## monoclinic ZrO$_2$, $\mathrm{V_{O}}$-$\mathrm{La_{Zr}}$ associate, charge +2, spin 1/2, on the O site with 3 Zr at a mean 2.09 Å, about C1 symmetry, nucleus: Zr with 6 O at 1.98 to 2.15 Å, 2.15 Å from the atom with the most spin
DFT-HSE06 results
quadrupole coupling eQVzz/h of ⁹¹Zr: 54.1 MHz
field-gradient asymmetry η: 0.32
net spin on the atom (in its Voronoi cell): -0.024 electrons
net s spin on the atom (in its PAW sphere): -0.003 electrons
net p spin on the atom (in its PAW sphere): -0.001 electrons
net d spin on the atom (in its PAW sphere): -0.018 electrons